r2SCAN run on TiNbMoAl2 in P-1, +2% uniaxial strain along [001] finished: mean density of states in a window of roughly ±0.2 eV centred on EF = 0.730 states/eV per atom, energy difference ΔE with respect to the unstrained lattice = 2.810 meV/atom, applied uniaxial stress (σ > 0 for tension) = 2.712 GPa
LDA run on Ag5 Cu1 Sn2 in Pm, ε_[001] = -0.5%, uniaxial finished: mean density of states in a window of roughly ±0.2 eV centred on EF = 0.273 states/eV per atom
PBEsol run on C15 ScIr2 in Fd-3m, lattice parameters set to UIr2 values finished: mean density of states in a window of roughly ±0.2 eV centred on EF = 0.753 states/eV per atom, shear modulus (VRH average) = 94.77 GPa, Young's modulus E in the Hill approximation = 244.5 GPa, elastic stiffness c11 = 287.3 GPa, elastic stiffness c12 = 147.5 GPa, elastic stiffness c44 = 116.2 GPa
r2SCAN run on Mg3CdAg2 in P4/mmm (remark: doubtful: the k-mesh, or the interpolation on it, may be too coarse) finished: mean density of states in a window of roughly ±0.2 eV centred on EF = 0.262 states/eV per atom